{"formula": "rhombohedral ZnCd4S2Se3", "sg": "R3m", "case": "(0001) plane strained biaxially by +2%, remaining dimensions unchanged", "xc": "DFT-PBEsol", "remark": "without LO-TO splitting", "highest optical phonon frequency at Γ [cm^-1]": 279}
{"formula": "monoclinic Ca2PbCl6", "sg": "C2/m", "case": "in the Ca2PbBr6 lattice", "xc": "hybrid DFT (HSE06)", "calculated band gap [eV]": 4.95}
{"formula": "Cd2PbZnSTe3", "sg": "Amm2", "case": "on the lattice of Cd2HgZnSTe3", "xc": "hybrid DFT (HSE06)", "calculated band gap [eV]": 0.00}
{"formula": "tetragonal Pd3FeZn2", "sg": "P4/mmm", "xc": "MS-B86bl", "DOS within ~0.2 eV of EF [states/eV per atom]": 0.447, "spin polarization near EF [%]": -52.00, "largest local magnetic moment (spin contribution) [μB]": 3.257}